Simulation summary

With r2SCAN, we obtain for Ag on Al's site in GaAl3P4 (P-43m) (an ordered alloy) a distance from the Ag atom to its nearest neighbour, P (charge +1) of 2.48 Å, a displacement of the Ag atom from the lattice site (charge +1) of 0.01 Å, a distance from the Ag atom to its nearest neighbour, P (charge -1) of 2.46 Å, a displacement of the Ag atom from the lattice site (charge -1) of 0.01 Å, a distance from the Ag atom to its nearest neighbour, P (charge -2) of 2.45 Å and a displacement of the Ag atom from the lattice site (charge -2) of 0.01 Å.